{"formula": "(001)-oriented polar orthorhombic ZrO2 (space group Pca2_1) between short-circuited (111)-oriented platinum electrodes", "case": "8 cation planes thick, fcc Pt strained to fit the film, abrupt single-domain model, polarization counted from cubic fluorite", "xc": "LDA on r²SCAN+rVV10 geometries", "remark": "the same calculation in HSE06 missed its lab check; the electrode is strained by up to 5.3%; an electrode reconstructed", "hole SBH at the interface on the head side of the polarization vector [eV]": 1.24}
{"formula": "zero-bias junction of FE HfO2(001) (Pca2_1) with B-terminated ZrB2(0001) on both sides", "case": "8 cation planes thick, AlB2-type ZrB2 strained to fit the film, abrupt single-domain model, polarization counted from cubic fluorite", "xc": "TASK on r²SCAN+rVV10 geometries", "remark": "the same calculation in HSE06 missed its lab check", "hole SBH at the interface on the head side of the polarization vector [eV]": 1.87}